Calculated properties

orthorhombic HgS(100) surface (Pmn21), 15.3 Å thick; HSE; calculated min. direct gap: 1.604 eV; vs experiment: bulk HgS (cinnabar (alpha), P3121): band gap = 2.1 eV (direct)
hexagonal Ca2NCl(11-20) surface (P63/mmc), 9.0 Å thick; HSE; calculated min. direct gap: 2.153 eV
FrAgS (Cmcm); GGA-PBEsol; calculated min. direct gap: 1.799 eV
Mg6Si2N (Fm-3m), (111) surface, 9.8 Å film; HSE; calculated min. direct gap: 0.790 eV
NaSO2Br (P21/m), (010) surface, 5.5 Å film; HSE; calculated min. direct gap: 2.753 eV
monoclinic Ga4N2PAs(010) surface (Cm), 3.5 Å thick; r²SCAN; calculated min. direct gap: 2.549 eV
orthorhombic HfBa2OS3(010) surface (Immm), 7.5 Å thick; HSEsol; calculated min. direct gap: 1.971 eV
orthorhombic Pb3SeTe2 (Immm); HSE; calculated min. direct gap: 0.967 eV
hexagonal BeLiAs(11-20) surface (P63mc), 5.8 Å thick; r²SCAN; calculated min. direct gap: 1.276 eV
triclinic BaAs2Te2Se6(110) surface (P-1), 13.0 Å thick; HSE; calculated min. direct gap: 1.655 eV
CsAlSe2 (Ama2), (110) surface, 8.3 Å film; HSE; calculated min. direct gap: 3.216 eV
Tl5Br4I (C2/m), (100) surface, 20.3 Å film; HSE; calculated min. direct gap: 3.030 eV
monoclinic Ag2BaSiS2Te2(100) surface (C2), 10.7 Å thick; r²SCAN; calculated min. direct gap: 1.746 eV
rhombohedral NbPo2H (R3m), two-dimensional crystal, 3L; rVV10; calculated min. direct gap: 1.130 eV
monoclinic Ti2TeSe6 (C2/m), two-dimensional crystal, 3L; HSE06+D3(BJ); calculated min. direct gap: 0.639 eV
monoclinic In2SrBa2As4(010) surface (C2/m), 8.7 Å thick; GGA-PBEsol (remark: doubtful: the gap is so narrow that the bands may be crossed or inverted); calculated min. direct gap: 0.123 eV